Relaxed structures from a DFT study of randomly placed Mg atoms on Ti sites in TiSi2 (Fddd); 6.2 per 100 lattice sites, or 19% of the Ti sites

They can include metastable forms, forms that only their symmetry keeps from distorting, and reference structures, such as a clean host or a free molecule. Many lattices were held, and may come from another functional. Learned potentials proposed many of the starting structures, and made any amorphous part.

A periodic cell (13 Mg, 140 Si and 57 Ti atoms), relaxed in PBEsol with the lattice free:
210
Lattice="-4.7819 -12.3486 4.3133 4.7764 4.1216 12.9495 -11.9376 8.2282 4.3199" pbc="T T T"
Si -3.598 0.822 2.146
Si -1.13 -3.444 2.158
Mg -3.573 -2.06 2.159
Si -1.126 -0.672 2.151
Si -2.373 1.286 4.238
Si -4.8 2.759 4.242
Si -4.781 -11.008 4.318
Ti -4.792 -8.242 4.326
Si -2.463 -6.871 4.285
Si -4.791 -5.466 4.268
Ti -2.397 -4.152 4.272
Ti -7.164 -4.107 4.279
Ti -4.771 -0.033 4.308
Ti -0.003 -0.008 4.325
Si -7.16 1.311 4.281
Si -9.538 2.769 4.32
Ti -7.162 4.087 4.316
Si -9.554 5.456 4.318
Si -4.802 -2.786 4.381
Si -7.128 -1.346 4.393
Si -2.36 -1.329 4.381
Si -3.619 -8.989 6.425
Ti -3.586 -6.177 6.443
Si -10.787 -4.875 6.423
Si -5.99 -4.856 6.389
Si -1.198 -4.851 6.416
Si -8.34 -3.392 6.428
Si -3.531 -3.398 6.406
Si -8.363 -0.719 6.424
Si -10.717 0.726 6.4
Si -5.982 0.697 6.411
Mg -3.583 2.057 6.427
Si -1.179 3.431 6.446
Ti -5.954 6.21 6.447
Ti -5.975 -10.291 6.46
Si -8.371 -8.954 6.466
Si -10.76 -7.512 6.486
Si -6.01 -7.522 6.472
Ti -8.368 -6.169 6.476
Ti -5.977 -2.099 6.535
Ti -1.181 -2.081 6.472
Ti -10.748 -2.038 6.513
Si -13.142 -0.771 6.462
Si -3.572 -0.839 6.49
Si -1.142 0.674 6.492
Ti -13.14 2.044 6.458
Ti -8.336 2.071 6.466
Ti 1.189 2.053 6.466
Si -10.729 3.394 6.47
Si -6.032 3.455 6.492
Si -8.351 4.848 6.452
Si -3.568 4.957 6.451
Ti -10.759 6.161 6.46
Si -7.134 5.473 8.541
Si -4.874 -9.614 8.627
Ti -7.174 -8.252 8.622
Mg -2.404 -8.28 8.613
Si -9.562 -7.023 8.634
Si -4.856 -6.954 8.595
Si -7.142 -5.582 8.616
Si -12.032 -5.509 8.643
Si -2.312 -5.445 8.578
Mg -9.574 -4.19 8.649
Ti -14.323 -4.107 8.642
Mg -4.774 -4.111 8.627
Si -12.02 -2.801 8.633
Si -2.339 -2.731 8.634
Si -14.4 -1.385 8.645
Si 0.005 -1.382 8.643
Si -4.72 -1.252 8.645
Mg -11.937 0.023 8.625
Ti -2.384 0 8.645
Si 0.025 1.238 8.627
Si -9.575 1.466 8.598
Si 2.373 2.639 8.636
Si -11.932 2.863 8.604
Si -7.162 2.91 8.643
Ti -9.551 4.144 8.612
Ti -4.766 4.163 8.615
Si -11.949 5.476 8.62
Si -2.426 5.53 8.623
Si -9.57 6.889 8.565
Si -7.188 -2.721 8.67
Si -9.53 -1.367 8.66
Mg -7.155 0.093 8.651
Si -4.706 1.393 8.678
Si -2.45 2.763 8.664
Mg -0.017 4.09 8.673
Si -1.167 -3.395 10.722
Si -10.814 4.756 10.738
Si -3.599 -7.488 10.785
Ti -1.206 -6.167 10.798
Ti -5.958 -6.132 10.792
Si -3.561 -4.872 10.817
Si -13.145 -4.829 10.798
Si -15.532 -3.394 10.793
Ti -13.149 -2.086 10.81
Ti -8.362 -2.056 10.825
Ti -3.57 -2.003 10.804
Ti 1.205 -2.046 10.804
Si -1.172 -0.701 10.791
Si -3.574 0.743 10.803
Si 1.226 0.733 10.755
Si -13.17 0.752 10.784
Ti -10.761 2.017 10.762
Ti -5.991 2.049 10.789
Ti -1.18 2.058 10.757
Si -8.388 3.286 10.76
Si -3.575 3.393 10.792
Si -5.886 4.762 10.793
Mg -8.347 6.168 10.786
Ti -3.589 6.152 10.804
Si -10.813 7.546 10.815
Si -5.882 7.569 10.789
Si -8.359 9.068 10.811
Si -8.318 -4.821 10.893
Si -10.78 -3.364 10.874
Si -5.976 -3.37 10.862
Si -10.738 -0.732 10.854
Si -5.952 -0.718 10.865
Si -8.392 0.716 10.883
Si 1.23 3.388 10.869
Si -1.231 4.849 10.857
Si -0.026 -5.481 12.945
Si 0.007 -2.625 12.941
Ti 0.008 0.061 12.929
Si -2.365 1.391 12.87
Si 2.429 1.365 12.873
Si -9.561 2.759 12.912
Si -4.807 2.794 12.879
Si -0.023 2.797 12.891
Ti -11.943 4.108 12.898
Ti -7.162 4.091 12.903
Ti -9.533 8.179 12.946
Si -2.418 -6.784 12.971
Si -9.55 -5.444 12.958
Si -4.837 -5.386 13.002
Ti -11.951 -4.11 12.984
Ti -7.15 -4.069 12.998
Mg -2.391 -3.985 12.973
Si -14.334 -2.904 12.963
Si -9.552 -2.768 12.995
Si -4.845 -2.709 12.963
Si -11.875 -1.388 12.955
Si -7.167 -1.332 12.986
Si -2.374 -1.171 12.967
Ti -9.57 -0.018 12.981
Ti -4.778 0.013 12.965
Si -7.175 1.341 12.965
Si -11.872 1.357 12.964
Ti -2.387 4.113 12.976
Ti 2.396 4.141 12.98
Si -9.586 5.398 12.987
Si -4.776 5.438 12.971
Si -0.012 5.445 12.975
Si -7.131 6.884 13.012
Si -2.402 6.889 12.954
Ti -4.782 8.217 12.967
Si -7.158 9.432 12.951
Si -10.756 3.384 15.013
Si -8.305 4.891 15.026
Ti -3.596 -6.203 15.139
Si -5.996 -4.846 15.142
Si -8.367 -3.388 15.141
Ti -5.984 -2.073 15.132
Ti -1.21 -2.103 15.093
Ti -10.743 -2.042 15.134
Si -3.594 -0.841 15.095
Si 1.174 -0.84 15.075
Si -13.146 -0.722 15.111
Si -8.356 -0.722 15.117
Si -1.196 0.571 15.083
Si -10.723 0.747 15.095
Si -6.046 0.656 15.099
Ti -8.359 2.059 15.102
Mg -3.591 2.064 15.113
Si -6.054 3.475 15.089
Si -1.181 3.56 15.11
Si -3.574 4.936 15.107
Ti -5.959 6.175 15.12
Ti -1.205 6.212 15.089
Si -8.337 7.502 15.121
Si -3.581 7.507 15.11
Si -5.96 8.955 15.111
Ti -8.336 10.298 15.084
Si -1.227 -7.502 15.187
Si -1.219 -4.861 15.17
Si -3.648 -3.395 15.19
Si 1.166 -3.431 15.153
Si -7.079 2.708 17.247
Ti -4.787 4.113 17.241
Mg -9.534 4.166 17.22
Si -2.41 -5.458 17.28
Ti -4.801 -4.122 17.289
Si -7.159 -2.792 17.278
Si -2.407 -2.77 17.277
Si -9.472 -1.383 17.268
Si -4.785 -1.324 17.258
Mg -11.932 -0.059 17.311
Ti -7.163 -0.002 17.269
Si -9.474 1.332 17.288
Si -4.817 1.309 17.324
Si -7.084 5.519 17.268
Si -9.541 7.037 17.277
Ti -7.154 8.259 17.27
Si -7.16 11.023 17.267
Ti -8.362 -2.072 19.425
Si -8.358 0.702 19.432
Ti -10.756 2.07 19.411
Si -10.697 -0.771 19.5

A periodic cell (13 Mg, 140 Si and 57 Ti atoms), relaxed in PBEsol with the lattice free:
210
Lattice="-11.9518 -4.1367 0.0062 2.3702 -12.3648 8.6323 -2.3847 8.2374 12.9443" pbc="T T T"
Ti -10.743 -6.22 2.13
Si -1.19 -3.4 2.144
Si -5.974 -0.827 2.139
Si -8.305 -4.895 2.211
Si -10.782 -3.405 2.238
Si -5.969 -3.444 2.177
Ti -8.373 -2.112 2.169
Ti -3.585 -2.098 2.159
Si -1.185 -0.761 2.157
Ti -9.559 -8.236 4.232
Si -7.148 -6.933 4.216
Si -9.59 -5.463 4.24
Si 0.03 -2.804 4.225
Si -2.467 -6.839 4.276
Si -4.787 -5.474 4.296
Si 0.019 -5.356 4.286
Ti -11.961 -4.162 4.321
Ti -7.167 -4.129 4.33
Ti -2.384 -4.118 4.307
Si -9.575 -2.905 4.345
Si -4.799 -2.761 4.304
Si -7.138 -1.369 4.294
Si -2.432 -1.307 4.258
Ti -4.793 -0.005 4.32
Si -2.408 1.337 4.337
Si -12.011 -1.407 4.353
Si -8.52 -9.073 6.375
Si -3.53 -8.908 6.438
Si -10.667 -7.658 6.443
Si -5.855 -7.447 6.394
Mg -8.334 -6.15 6.447
Si -1.223 -5.007 6.386
Si -10.736 -4.71 6.437
Si -3.666 -3.459 6.432
Si -8.478 -11.744 6.484
Ti -10.791 -10.363 6.484
Mg -6.005 -10.35 6.452
Ti -3.583 -6.193 6.471
Si -5.921 -4.805 6.459
Si -8.344 -3.244 6.454
Mg -1.189 -2.063 6.458
Ti -10.75 -2.023 6.483
Ti -5.978 -2.027 6.461
Si -8.346 -0.677 6.544
Si -3.659 -0.657 6.478
Si -5.979 0.741 6.505
Si -1.179 0.823 6.451
Ti -3.572 2.06 6.513
Si -1.214 3.366 6.499
Si 1.196 -9.022 6.557
Si -1.242 -7.521 6.562
Si -10.7 0.721 6.553
Si -9.643 -15.116 8.632
Si -2.393 -13.72 8.645
Si -7.18 -13.634 8.637
Ti -9.587 -12.393 8.649
Ti -4.805 -12.36 8.621
Ti -0.015 -12.367 8.624
Si -2.381 -11.052 8.575
Si -9.599 -9.685 8.637
Mg -7.187 -8.242 8.568
Si -2.474 -5.503 8.647
Ti -9.556 -4.094 8.598
Ti -4.782 -4.096 8.622
Mg -0.067 -4.132 8.649
Si -11.951 -2.773 8.591
Si -7.17 -2.747 8.628
Si -2.528 -2.74 8.649
Si -9.559 -1.317 8.639
Si -4.812 -1.319 8.637
Ti -2.382 -0.006 8.599
Si -4.772 1.352 8.634
Si -2.386 2.805 8.646
Ti -4.756 4.13 8.645
Si -7.235 -11.165 8.704
Si -4.749 -9.622 8.681
Si -0.029 -9.619 8.652
Ti -2.422 -8.289 8.656
Si -0.039 -7.036 8.668
Si -4.729 -6.91 8.656
Si -9.636 -6.786 8.651
Si -11.899 -5.313 8.656
Si -7.141 -5.314 8.681
Ti -11.958 0.026 8.663
Ti -7.167 0.027 8.668
Si -9.541 1.355 8.677
Si -7.154 2.773 8.653
Si -10.72 -3.256 10.705
Si -1.328 -0.765 10.739
Si -8.39 -13.136 10.753
Si -1.127 -11.755 10.809
Si -6.006 -11.668 10.772
Ti -8.396 -10.303 10.795
Mg -3.554 -10.35 10.834
Ti 1.196 -10.332 10.815
Si -6.032 -8.938 10.848
Si -1.149 -8.921 10.808
Si -3.605 -7.473 10.811
Si 1.191 -7.533 10.791
Ti -6 -6.169 10.787
Ti -1.226 -6.184 10.786
Si -3.628 -4.861 10.798
Si -8.324 -4.802 10.779
Si -5.993 -3.409 10.787
Ti -8.375 -2.053 10.79
Ti -3.622 -2.07 10.793
Si -10.751 -0.708 10.783
Si -5.985 -0.727 10.787
Si -13.094 0.662 10.828
Si -8.361 0.704 10.799
Si -3.593 0.699 10.756
Ti -10.757 2.048 10.81
Ti -5.963 2.029 10.783
Ti -1.179 2.025 10.754
Si -3.577 3.299 10.8
Si -8.356 3.4 10.784
Si -6.028 4.764 10.784
Mg -3.615 6.173 10.802
Si -10.767 -9.116 10.878
Si -8.319 -7.569 10.852
Mg -10.808 -6.245 10.913
Si -1.365 -3.42 10.869
Si -9.626 -11.004 12.916
Si -2.417 -6.915 12.927
Si -4.813 -5.467 12.946
Si -0.074 -5.515 12.915
Mg -11.937 -4.164 12.911
Ti -7.175 -4.146 12.939
Si -9.479 -2.763 12.945
Si -4.813 -2.809 12.946
Si -7.157 -1.35 12.928
Si -11.951 -1.289 12.917
Ti -9.551 -0.03 12.913
Ti -4.766 -0.031 12.922
Si -11.937 1.245 12.94
Si -7.151 1.32 12.92
Si -2.456 1.369 12.906
Si -9.464 2.691 12.914
Si -4.786 2.771 12.93
Ti -7.155 4.106 12.945
Ti -2.386 4.093 12.944
Mg -7.213 -12.382 12.959
Si -4.774 -10.99 13.026
Si -7.185 -9.521 12.967
Ti -0.022 -8.259 12.95
Ti -9.604 -8.225 12.981
Ti -4.791 -8.229 12.974
Si -7.171 -6.913 12.983
Si -9.433 -5.494 13.004
Ti -2.436 -4.157 12.98
Si -2.473 -1.438 12.973
Mg -11.928 4.104 12.986
Si -4.785 5.409 13.003
Si -9.481 5.508 12.982
Si -2.416 6.868 12.982
Si -2.41 -9.571 13.051
Si -0.092 -3.015 13.096
Si -8.359 -0.74 15.042
Si -10.731 0.704 15.036
Mg -10.775 -10.268 15.126
Ti -6.002 -10.274 15.148
Si -3.609 -8.959 15.145
Si -8.323 -8.898 15.089
Si -1.299 -7.591 15.077
Si -5.98 -7.517 15.114
Ti -3.608 -6.193 15.081
Si -5.982 -4.849 15.106
Si -1.29 -4.788 15.137
Si -8.368 -3.414 15.105
Si -3.613 -3.372 15.113
Ti -10.767 -2.09 15.08
Ti -5.983 -2.052 15.09
Si -13.137 -0.774 15.063
Si -3.613 -0.727 15.055
Si -5.977 0.704 15.055
Si -1.209 0.73 15.077
Ti -8.347 2.041 15.068
Ti -3.573 2.056 15.08
Si -5.946 3.391 15.096
Si -10.757 -7.381 15.162
Ti -8.369 -6.158 15.15
Si -10.74 -4.838 15.19
Ti -1.209 -2.047 15.156
Si -9.569 -1.304 17.145
Ti -7.173 -8.273 17.242
Si -2.446 -5.48 17.21
Si -7.147 -2.852 17.189
Ti -7.16 -0.015 17.211
Si -9.532 -9.572 17.319
Si -9.549 -6.929 17.289
Si -4.796 -6.904 17.259
Si -0.027 -6.911 17.274
Si -11.867 -5.537 17.291
Si -7.17 -5.462 17.278
Ti -9.554 -4.129 17.298
Ti -4.793 -4.142 17.255
Ti -0.009 -4.122 17.264
Si -2.405 -2.915 17.277
Si -11.872 -2.707 17.284
Si -4.855 -1.428 17.256
Mg -2.395 -0.024 17.287
Si -10.74 -8.971 19.403
Si -8.346 -7.566 19.376
Ti -10.772 -6.22 19.446
Ti -5.991 -6.212 19.435
Si -8.368 -5.007 19.436
Si -3.675 -4.804 19.436
Si -5.917 -3.455 19.419
Si -1.209 -3.337 19.413
Ti -3.599 -2.08 19.405

A periodic cell (13 Mg, 140 Si and 57 Ti atoms), relaxed in PBEsol with the lattice free:
210
Lattice="-11.953 0.008 -4.3295 -2.3733 -12.3569 8.6338 -2.3795 8.233 12.9418" pbc="T T T"
Mg -10.757 -2.051 -2.195
Si -8.308 -0.66 -2.165
Si -10.76 0.783 -2.168
Si -11.965 -5.385 -0.075
Ti -9.576 -4.095 0.002
Si -11.951 -2.799 -0.011
Si -7.152 -2.764 0.03
Si -9.533 -1.358 0.036
Si -4.778 -1.341 -0.003
Ti -11.955 0.009 -0.011
Ti -7.161 -0.023 0.002
Ti -2.383 0.007 -0.011
Si -9.564 1.32 -0.015
Si -13.197 -7.543 2.121
Mg -10.732 -6.19 2.078
Si -13.212 -4.876 2.142
Si -8.291 -4.762 2.118
Ti -3.579 -2.071 2.127
Si -10.672 -0.663 2.13
Si -8.356 0.709 2.149
Si -13.17 0.856 2.117
Ti -10.758 2.062 2.114
Ti -5.978 2.056 2.134
Si -10.674 -3.358 2.193
Si -5.954 -3.409 2.158
Mg -13.164 -2.003 2.153
Ti -8.355 -2.047 2.178
Si -5.956 -0.707 2.157
Si -1.272 -0.68 2.157
Si -3.594 0.715 2.151
Si -2.429 -1.318 4.249
Si -11.919 1.167 4.215
Si -11.936 -9.582 4.323
Ti -9.546 -8.237 4.284
Si -11.921 -6.903 4.279
Si -7.125 -6.91 4.264
Si -4.766 -5.456 4.301
Si -9.552 -5.437 4.268
Ti -11.939 -4.152 4.296
Ti -7.153 -4.124 4.291
Ti -2.368 -4.104 4.313
Si -9.532 -2.788 4.325
Si -4.775 -2.754 4.291
Si -7.15 -1.337 4.309
Ti -9.551 -0.005 4.313
Ti -4.781 0.003 4.314
Si -7.16 1.349 4.284
Si -2.405 1.331 4.291
Si -9.511 2.718 4.265
Si -4.789 2.783 4.276
Mg -12.036 4.075 4.331
Si -11.908 -1.352 4.372
Si -3.64 -3.456 6.447
Si -8.341 -3.307 6.447
Si -6.002 0.734 6.437
Ti -8.367 2.057 6.435
Ti -3.597 2.082 6.427
Si -6.001 3.383 6.375
Si -1.227 3.403 6.389
Si -8.416 -11.682 6.479
Ti -10.751 -10.306 6.48
Mg -5.96 -10.296 6.471
Si -13.136 -9.045 6.46
Si -8.449 -8.993 6.479
Si -3.504 -8.886 6.453
Si -10.741 -7.642 6.457
Si -5.895 -7.485 6.478
Mg -13.152 -6.182 6.461
Mg -8.347 -6.158 6.465
Ti -3.586 -6.177 6.459
Si -5.911 -4.784 6.452
Si -10.746 -4.731 6.461
Si -13.128 -3.339 6.474
Ti -10.729 -2.07 6.468
Ti -5.957 -2.048 6.46
Si -13.12 -0.828 6.479
Si -8.333 -0.727 6.456
Si -3.652 -0.646 6.482
Si -10.672 0.661 6.478
Mg -13.065 2.055 6.469
Si -10.627 3.473 6.49
Si -8.314 4.859 6.488
Si -13.177 5.017 6.549
Si -4.727 1.147 8.51
Si -14.36 6.921 8.545
Si -9.552 -9.599 8.625
Si -14.337 -9.548 8.599
Ti -7.162 -8.264 8.603
Ti -2.367 -8.259 8.627
Ti -11.949 -8.224 8.613
Si -4.756 -6.914 8.618
Si -2.419 -5.466 8.577
Ti -14.351 -4.132 8.613
Ti -9.544 -4.138 8.625
Ti -4.759 -4.128 8.627
Si -11.949 -2.806 8.599
Si -7.13 -2.828 8.555
Si -4.742 -1.397 8.635
Si -14.331 -1.331 8.621
Si -9.56 -1.314 8.574
Ti -11.927 -0.011 8.616
Ti -7.148 0 8.63
Ti -2.359 -0.038 8.621
Si -9.562 1.368 8.608
Si -2.507 2.636 8.625
Si -7.273 2.769 8.57
Ti -14.32 4.123 8.631
Mg -4.821 4.149 8.605
Si -11.88 5.435 8.585
Si -7.221 5.543 8.642
Si -2.434 5.617 8.606
Si -9.551 6.91 8.647
Si -7.179 -11.053 8.679
Si -2.368 -11.019 8.655
Si -4.737 -9.554 8.689
Si -14.382 -6.914 8.652
Si -9.547 -6.925 8.654
Si -11.926 -5.466 8.665
Si -7.112 -5.47 8.677
Si -2.389 -2.856 8.684
Si -14.338 1.364 8.663
Si -11.903 2.843 8.689
Ti -9.541 4.15 8.653
Si -10.731 -9.033 10.744
Si -13.219 -4.794 10.74
Si -10.753 -3.271 10.716
Ti -3.569 -10.321 10.792
Si -5.97 -8.991 10.774
Si -8.257 -7.577 10.794
Si -3.635 -7.608 10.753
Si -13.195 -7.504 10.755
Ti -5.943 -6.221 10.787
Si -8.246 -4.882 10.786
Si -3.642 -4.82 10.804
Si -5.905 -3.468 10.808
Ti -3.562 -2.108 10.799
Ti -13.118 -2.035 10.765
Mg -8.328 -2.048 10.765
Si -5.879 -0.798 10.779
Si -10.805 -0.646 10.784
Si -3.517 0.573 10.794
Si -13.133 0.728 10.762
Si -8.405 0.784 10.754
Ti -10.724 2.069 10.768
Mg -5.921 2.056 10.762
Si -13.13 3.309 10.778
Si -8.404 3.446 10.817
Si -3.481 3.495 10.813
Si -10.692 4.775 10.83
Ti -8.365 6.165 10.806
Ti -3.599 6.188 10.763
Si -5.987 7.444 10.786
Mg -10.734 -6.192 10.863
Si -5.992 4.943 10.857
Si -11.909 1.319 12.84
Ti -9.571 -8.241 12.916
Ti -4.774 -8.226 12.904
Si -7.166 -6.889 12.946
Si -14.411 -5.394 12.95
Si -14.396 -2.693 12.916
Ti -14.32 0.016 12.928
Ti -9.533 0.03 12.912
Si -9.551 2.758 12.938
Si -4.751 5.456 12.936
Si -11.964 -7.063 13.02
Si -9.434 -5.469 13.027
Si -4.782 -5.481 12.958
Mg -11.928 -4.099 12.958
Ti -7.157 -4.129 12.964
Si -9.494 -2.78 12.989
Si -4.768 -2.784 12.95
Si -7.14 -1.309 12.989
Si -11.928 -1.242 12.95
Ti -4.754 -0.011 12.95
Si -7.154 1.307 12.986
Si -4.737 2.81 13.022
Ti -7.146 4.11 12.961
Si -5.944 -7.512 15.037
Ti -3.582 -6.162 15.109
Ti -13.121 -6.143 15.096
Ti -8.331 -6.143 15.141
Si -15.534 -4.789 15.082
Si -5.959 -4.829 15.113
Si -8.341 -3.375 15.12
Si -3.569 -3.396 15.086
Ti -15.513 -2.051 15.107
Ti -10.742 -2.053 15.097
Ti -5.947 -2.039 15.088
Si -13.144 -0.814 15.084
Si -8.339 -0.717 15.091
Si -3.561 -0.692 15.11
Si -10.645 0.676 15.086
Si -5.958 0.717 15.12
Ti -3.566 2.041 15.125
Ti -8.346 2.062 15.09
Si -5.953 3.386 15.113
Si -3.631 4.768 15.072
Si -10.703 -4.85 15.179
Si -13.159 -3.376 15.168
Si -7.114 -2.754 17.194
Si -9.56 -1.293 17.189
Si -7.158 -5.297 17.278
Ti -14.323 -4.15 17.27
Ti -9.539 -4.074 17.286
Ti -4.767 -4.048 17.257
Si -11.937 -2.777 17.266
Si -4.756 -1.331 17.259
Ti -7.15 0.012 17.267
Si -4.763 1.356 17.258
Si -5.886 -3.443 19.441
